Simulation summary

Q: What does HSE06 give for MnGaAl2Sb3Se [R3m]?
A: The energy of formation is -0.4 eV per atom.

Task: estimate the r2SCAN result for Sc4Co2Cd2In3 [P2/m].
Answer: energy of formation -0.4 eV per atom

Task: estimate the r²SCAN+U result for Lu2Ni2O7 [Fd-3m].
Answer: energy of formation -2.2 eV per atom

Q: What does r2SCAN give for PdAlGe [F-43m]?
A: The energy of formation is -0.5 eV per atom.

Task: estimate the r²SCAN+rVV10 result for Li4HgP2 [Cc].
Answer: energy of formation -0.6 eV per atom

Task: estimate the PBEsol result for Zr2B2C [P63/mmc].
Answer: energy of formation -1.0 eV per atom

Q: What does r²SCAN+rVV10 give for MgAuGa [P-62m]?
A: The energy of formation is -0.4 eV per atom.

Task: estimate the r2SCAN result for Hf2Zr2Os2PdPtSb4 [R3m].
Answer: energy of formation -0.8 eV per atom

Task: estimate the r2SCAN result for Ga5N4 [Pm].
Answer: energy of formation -0.5 eV per atom

Task: estimate the r2SCAN result for CdInTe2 [R-3m].
Answer: energy of formation -0.4 eV per atom

Task: estimate the r²SCAN+rVV10 result for CaPo [P63/mmc].
Answer: energy of formation -1.6 eV per atom

Task: estimate the r2SCAN result for LiBiF4 [I41/a].
Answer: energy of formation -2.8 eV per atom

Task: estimate the r2SCAN result for Be5PdTe6 [P42/mmc].
Answer: energy of formation -0.4 eV per atom

Q: What does r²SCAN+rVV10 give for chalcopyrite ZnGeAs2 [I-42d]?
A: The energy of formation is -0.2 eV per atom.
When ZnGeAs2 (I-42d) is measured, the formation enthalpy is -73.2 kJ/mol.

Task: estimate the r2SCAN result for NaAlTe2 [P-1].
Answer: energy of formation -0.8 eV per atom

Task: estimate the r2SCAN result for Sm-type lithium metal.
Answer: energy of formation 0.0 eV per atom

Task: estimate the r²SCANh result for bismuth pyrotitanate (Bi2Ti2O7) [P41].
Answer: energy of formation -2.4 eV per atom

Task: estimate the r2SCAN result for MoGaGe2 [P42/mnm].
Answer: energy of formation 0.0 eV per atom

Q: What does r2SCAN give for AgAl2Si2As5 [P21]?
A: The energy of formation is -0.3 eV per atom.

Q: What does HSEsol give for MgBe2As2 [P-3m1]?
A: The energy of formation is -0.5 eV per atom.

Task: estimate the r2SCAN result for K2Au2Zn [I4/mmm].
Answer: energy of formation -0.2 eV per atom

Q: What does r2SCAN give for Ba4Bi3SnO12 [Im-3m]?
A: The energy of formation is -2.1 eV per atom.

Q: What does r2SCAN give for TlGaGeSiO6 [I41/a]?
A: The energy of formation is -2.1 eV per atom.

Task: estimate the r²SCAN+rVV10 result for KNaGa2Bi2Sb6 [Pmn21].
Answer: energy of formation -0.3 eV per atom

Task: estimate the r2SCAN result for A15 Mo3Si [Pm-3n].
Answer: energy of formation -0.3 eV per atom
Experimentally, Mo3Si (Pm-3n) has a formation enthalpy of -27.82 kcal/mol (298 K).

Q: What does r2SCAN give for NaPbMgInSe4 [P2/m]?
A: The energy of formation is -1.0 eV per atom.

Q: What does r2SCAN give for CaMgSnO4 [P21/c]?
A: The energy of formation is -2.6 eV per atom.

Task: estimate the r2SCAN result for nickel germanide (NiGe) [Cmcm].
Answer: energy of formation -0.1 eV per atom

Task: estimate the r2SCAN result for YThB5 [Pnma].
Answer: energy of formation -0.6 eV per atom

Q: What does r2SCAN give for Li5Mg2Nb5Ag6Sn2 [P4/mmm]?
A: The energy of formation is -0.2 eV per atom.

Q: What does r2SCAN give for Fe7Ga3As [P63/mmc]?
A: The energy of formation is 0.0 eV per atom.

Q: What does r2SCAN give for Mg2IrTcO6 [Pc]?
A: The energy of formation is -1.9 eV per atom.